DFT results

| Compound | Symmetry | Case | Theory | Remark | Magnetic moment [μB per atom] |
|---|---|---|---|---|---|
| Ca3FeRuO8 | R3m | - | AM05+U | - | 0.47 |
| CrMn2I6 | C2/m | - | DFT-LDA | - | 1.55 |
| CoPtFe6 | P-6m2 | - | LAK | not the ground state | 2.44 |
| Mn3WO6 | R-3 | -1% [11-20] uniaxial strain | LDA+U+SOC | not the ground state | 1.50 |
| Ag3Mn3VSe8 | R-3m | - | HSE06 hybrid DFT | - | 0.87 |
| Ni3In | P63/mmc | - | BLYP | - | 0.13 |
| Y3CoInS7 | P63 | - | HSE06 hybrid DFT | doubtful: the run may have ended in a false, metastable or unconverged electronic or spin state | 0.08 |
| TiVS4 | P-3m1 | - | rVV10 | - | 0.16 |